Simulation summary

MnFePt2 (space group I-4m2), -1.5% uniaxial strain along [001], other dimensions held by PBE -> electronic density of states near the Fermi level (within about 0.2 eV) 0.714 states/eV per atom, mean Fermi speed 3.148 10⁵ m/s, degree of spin polarisation around EF 54.94 %, largest local magnetic moment (spin contribution) 3.474 μB, E_strained − E_unstrained 2.712 meV per atom, uniaxial stress (tension positive) -3.856 GPa
Hf3CN2 (space group Immm) by PBE -> electronic density of states near the Fermi level (within about 0.2 eV) 0.256 states/eV per atom
Sb (space group Pm-3m) by RPBE (remark: doubtful) -> electronic density of states near the Fermi level (within about 0.2 eV) 0.526 states/eV per atom, total energy with respect to the R-3m structure 80.28 meV per atom
ordered TiSe0.5S0.5 (space group Pmm2), +2.4% equibiaxial strain in (010) by r2SCAN (remark: doubtful) -> electronic density of states near the Fermi level (within about 0.2 eV) 0.158 states/eV per atom